| crystal | system | method | remark | core-level Mo 3d5/2 binding energy (from the Fermi level, calibrated to one measured line) [eV] | core-level Mo 3d5/2 binding-energy shift (relative to the substrate's own line) [eV] |
|---|---|---|---|---|---|
| 0.5 ML O(3-fold hollow)/Mo(110)-(2×1) | surface Mo atom (bonded to H, O and 10 Mo, and to S of the adsorbate; 1.1 Å below the adsorbate-free surface's top heavy atom) beside reacted H2S (split into SH (on Mo) and H (on Mo)), adsorption density 0.89 nm⁻² | PBEsol ΔSCF on r²SCAN+rVV10 geometries | other products may be lower | 228.11 | 0.22 |